First-principles data

Pd2AgAu (space group Imma) / r2SCAN / electronic density of states at the Fermi level N(E_F): 0.48 per eV per atom
rhombohedral TaSb₃S₈ (space group R3̄m, rhombohedral) / r2SCAN+rVV10 / cell volume per atom: 23.6 A^3/atom
monoclinic Pr₄N₂Se₃ (space group C2/c, monoclinic) / r2SCAN shifted to the HSE06 gap (remark: 4f levels left out) / theoretical absorption onset relative to the band gap: 0.25 eV / direct optical absorption onset E_onset at 10 μm⁻¹: 3.24 eV / absorption coefficient at 589 nm from direct transitions: 0.00 per μm / theoretical maximum power conversion efficiency of a 0.5 μm thick solar cell from direct absorption: 13.1 %
cubic Sc₄RhIn₁₂ (space group Im3̄m, cubic) / r2SCAN / wavelength at the reflectance minimum: 400 nm / reflectivity at the dip wavelength: 55 %